Q: What does SCAN give for Li3Fe3PdO8 (R-3m) (remark: doubtful: it includes the strain energy of another functional's geometry)?
A: The formation energy per atom is -1.67 eV/atom.

Task: estimate the DFT-LDA result for tin(II) oxide (F-43m, #216).
Answer: formation energy per atom -0.84 eV/atom
In experiments on SnO (P4/nmm), the formation enthalpy is -68.4 kcal/mol (single crystal, 298 K).

Q: What does TPSS give for ordered TlCl0.8I0.2 (P4/mmm, #123) (remark: doubtful: it includes the strain energy of another functional's geometry)?
A: The formation energy per atom is -0.86 eV/atom.

Q: What does MACE-MPA-0 (machine-learned potential) give for As2CCa3Nb (P-6m2, #187)?
A: The formation energy per atom is -0.30 eV/atom.